Within r2SCAN+rVV10, tricarbonyl(2,3-dimethylbutadiene)ruthenium adsorbed on bare Ru(0001) (coverage 0.99 per nm², intact) (remark: at best metastable, as a reacted form is lower in r2SCAN+rVV10) is found to have a shortest bond from adsorbate Ru to surface Ru of 2.76 Å, a shortest bond from adsorbate C to surface Ru of 2.13 Å, a shortest bond from adsorbate O to surface Ru of 2.12 Å, a largest change in C-O bond length on adsorption of 0.103 Å, a largest change in Ru-C bond length on adsorption of 0.089 Å and a largest change in C-C bond length on adsorption of -0.013 Å.